Simulation summary

Q: What does DFT-r2SCAN give for Zr₆RuZn (I4/mmm)?
A: The mean Zr Bader volume is 19.6 Å3, the mean Ru Bader volume is 25.5 Å3 and the mean Zn Bader volume is 19.1 Å3.

Task: estimate the DFT-r2SCAN result for Ba2Pt4AgAs3 (P-4m2).
Answer: mean Ba Bader volume 23.6 Å3, mean Pt Bader volume 22.8 Å3, mean Ag Bader volume 18.0 Å3 and mean As Bader volume 18.8 Å3

Task: estimate the r2SCAN+rVV10 result for C₁₆H₁₈Cu₃N₂O₁₈P₄ (P-1).
Answer: mean N Bader volume 14.3 Å3, mean H Bader volume 4.3 Å3, mean Cu Bader volume 11.7 Å3, mean C Bader volume 9.0 Å3, mean P Bader volume 3.5 Å3 and mean O Bader volume 15.9 Å3

Q: What does r2SCAN+U+rVV10 give for K6VBr8 (Fm-3m)?
A: The mean K Bader volume is 21.8 Å3, the mean V Bader volume is 13.0 Å3 and the mean Br Bader volume is 42.6 Å3.

Task: estimate the DFT-r2SCAN result for MnFeRu₂ (P4/mmm).
Answer: mean Mn Bader volume 9.9 Å3, mean Fe Bader volume 10.3 Å3 and mean Ru Bader volume 16.3 Å3

Task: estimate the DFT-r2SCAN result for SnP2O7 (Pa-3).
Answer: mean Sn Bader volume 9.1 Å3, mean P Bader volume 2.7 Å3 and mean O Bader volume 17.3 Å3

Task: estimate the DFT-r2SCAN result for LiPd₆Si₄ (P-6m2).
Answer: mean Li Bader volume 3.8 Å3, mean Pd Bader volume 17.7 Å3 and mean Si Bader volume 13.2 Å3

Task: estimate the DFT-r2SCAN result for NbCrSi₄ (C2/m).
Answer: mean Nb Bader volume 13.2 Å3, mean Cr Bader volume 10.5 Å3 and mean Si Bader volume 13.8 Å3

Q: What does DFT-r2SCAN give for SmAg₂Ge₂ (I4/mmm)?
A: The mean Sm Bader volume is 19.9 Å3, the mean Ag Bader volume is 19.4 Å3 and the mean Ge Bader volume is 20.6 Å3.

Task: estimate the DFT-r2SCAN result for NiCu2Al6 (Immm).
Answer: mean Ni Bader volume 29.7 Å3, mean Cu Bader volume 27.6 Å3 and mean Al Bader volume 9.1 Å3

Q: What does DFT-r2SCAN give for Ag₆ClF₅ (C2/m)?
A: The mean Ag Bader volume is 17.5 Å3, the mean Cl Bader volume is 20.9 Å3 and the mean F Bader volume is 11.9 Å3.

Task: estimate the DFT-r2SCAN result for Cs₂TiOF₄ (Cmcm).
Answer: mean Cs Bader volume 34.5 Å3, mean Ti Bader volume 7.9 Å3, mean O Bader volume 18.6 Å3 and mean F Bader volume 16.9 Å3

Q: What does DFT-r2SCAN give for ScMg₂Cu (Cmcm)?
A: The mean Sc Bader volume is 15.1 Å3, the mean Mg Bader volume is 10.2 Å3 and the mean Cu Bader volume is 39.2 Å3.

Task: estimate the r2SCAN+rVV10 result for Ba2As2Se5 (Ima2).
Answer: mean Ba Bader volume 29.5 Å3, mean As Bader volume 22.7 Å3 and mean Se Bader volume 34.5 Å3

Task: estimate the DFT-r2SCAN result for La₄Cu₂Sn₅ (C2/m).
Answer: mean La Bader volume 25.3 Å3, mean Cu Bader volume 16.9 Å3 and mean Sn Bader volume 32.4 Å3

Task: estimate the DFT-r2SCAN result for BiRhTe (P2₁/c).
Answer: mean Bi Bader volume 26.3 Å3, mean Rh Bader volume 19.3 Å3 and mean Te Bader volume 28.0 Å3

Task: estimate the DFT-r2SCAN result for YMg₂Pt₂ (I4/mmm).
Answer: mean Y Bader volume 15.9 Å3, mean Mg Bader volume 6.2 Å3 and mean Pt Bader volume 35.5 Å3

Q: What does r2SCAN+rVV10 give for Ba₄TeSeI₂ (P2/m)?
A: The mean Ba Bader volume is 30.6 Å3, the mean Te Bader volume is 52.9 Å3, the mean Se Bader volume is 43.7 Å3 and the mean I Bader volume is 52.3 Å3.

Task: estimate the r2SCAN+rVV10 result for C₁₃H₁₅N₂O₅PS (P-1).
Answer: mean C Bader volume 9.4 Å3, mean H Bader volume 6.1 Å3, mean P Bader volume 4.6 Å3, mean O Bader volume 15.9 Å3, mean N Bader volume 11.9 Å3 and mean S Bader volume 35.9 Å3

Task: estimate the DFT-r2SCAN result for Ti₃GeC (Pnma).
Answer: mean Ti Bader volume 10.7 Å3, mean Ge Bader volume 23.4 Å3 and mean C Bader volume 13.3 Å3

Task: estimate the DFT-r2SCAN result for NaTlMgF6 (P42nm).
Answer: mean Na Bader volume 7.8 Å3, mean Tl Bader volume 15.2 Å3, mean Mg Bader volume 4.6 Å3 and mean F Bader volume 15.6 Å3

Task: estimate the r2SCAN+U result for Na₂UO₂(BO₃) (Cmcm).
Answer: mean Na Bader volume 8.7 Å3, mean U Bader volume 15.3 Å3, mean B Bader volume 1.5 Å3 and mean O Bader volume 16.1 Å3

Q: What does r2SCAN+rVV10 give for C₁₂H₁₉NO₄ (P2₁)?
A: The mean C Bader volume is 9.3 Å3, the mean H Bader volume is 5.4 Å3, the mean O Bader volume is 16.1 Å3 and the mean N Bader volume is 10.4 Å3.

Task: estimate the DFT-r2SCAN result for SbOF3 (P212121).
Answer: mean Sb Bader volume 8.8 Å3, mean O Bader volume 14.9 Å3 and mean F Bader volume 14.1 Å3

Q: What does r2SCAN+rVV10 give for AgCd₃Cl₈ (C2/m)?
A: The mean Ag Bader volume is 16.5 Å3, the mean Cd Bader volume is 15.7 Å3 and the mean Cl Bader volume is 28.4 Å3.

Q: What does r2SCAN+rVV10 give for chalcopyrite CuGaTe₂ (I-42d)?
A: The mean Cu Bader volume is 16.8 Å3, the mean Ga Bader volume is 18.1 Å3 and the mean Te Bader volume is 36.3 Å3.

Q: What does DFT-r2SCAN give for CaYCuTe2S (Cmcm)?
A: The mean Ca Bader volume is 14.9 Å3, the mean Y Bader volume is 15.2 Å3, the mean Cu Bader volume is 14.9 Å3, the mean Te Bader volume is 39.6 Å3 and the mean S Bader volume is 27.2 Å3.

Task: estimate the r2SCAN+rVV10 result for CH4N2S (Pmc21).
Answer: mean C Bader volume 6.8 Å3, mean H Bader volume 3.1 Å3, mean N Bader volume 16.9 Å3 and mean S Bader volume 30.6 Å3

Task: estimate the DFT-r2SCAN result for Y₂PdAl (P4/mmm).
Answer: mean Y Bader volume 16.6 Å3, mean Pd Bader volume 29.4 Å3 and mean Al Bader volume 28.0 Å3

Task: estimate the DFT-r2SCAN result for Pt₂ZnAl₃ (Pmc2₁).
Answer: mean Pt Bader volume 29.2 Å3, mean Zn Bader volume 12.8 Å3 and mean Al Bader volume 6.2 Å3

Task: estimate the DFT-r2SCAN result for Ba₂Pt₆SnGe (C2/m).
Answer: mean Ba Bader volume 25.9 Å3, mean Pt Bader volume 23.8 Å3, mean Sn Bader volume 19.9 Å3 and mean Ge Bader volume 15.2 Å3

Task: estimate the DFT-r2SCAN result for Ca₂Al₃O₆F (P-1).
Answer: mean Ca Bader volume 12.2 Å3, mean Al Bader volume 3.5 Å3, mean O Bader volume 16.9 Å3 and mean F Bader volume 13.8 Å3